First-principles data

* Hf2Si2O5N2 in non-crystalline form, reaction Hf-O + H2 → Hf-H + H-O of one molecule with one Hf-O bond, at one 2.17 Å bond picked as typical, with the attacked Hf bonded to 6 O and 1 N, and the leaving O to 1 Si and 2 Hf at angles of 98° and 121° to the bond, before the molecule comes: r2SCAN+rVV10 (remark: a learned potential made the glass) attacked-Hf Bader charge 2.58 e, net Bader charge on the departing O -1.52 e
* amorphous HfSiO4, reaction Hf-O + HBr → Hf-Br + H-O of one molecule with one Hf-O bond, at one 2.17 Å bond picked as typical, with the attacked Hf bonded to 6 O, and the leaving O to 3 Hf at angles of 104° and 121° to the bond, before the molecule comes: r2SCAN+rVV10 (remark: a learned potential made the glass) attacked-Hf Bader charge 2.66 e, net Bader charge on the departing O -1.35 e